clean Si(001)-2×1 with rebonded SB steps, reaction H2O(g) → OH* + H* (dissociative adsorption) at two neighbouring rebonded atoms at a step's foot (bare Si and bare Si), 4.73 nm² cell / HSE06-D3(BJ)//r2SCAN+rVV10 (remark: r2SCAN+rVV10 missed its lab check on barriers; a structure isn't fully relaxed; its electronic state is in doubt; the steps were kept buckled, though a level form with spins is lower in some methods) / reverse barrier 1.99 eV
α-cristobalite SiO₂(101) with 4.9 × 10¹⁴ F atoms per cm², etch step (*O)3SiF + CF3(g) → (*O)2SiF• + *OCF3 (CF3• breaking the Si-O back bond, from the O side), A = 1.63 nm² per surface cell / rev-vdW-DF2//r2SCAN+rVV10 (remark: r2SCAN+rVV10 missed its lab check on barriers; other bonds change too; semilocal DFT tends to lower or remove radicals' barriers) / reverse barrier 2.12 eV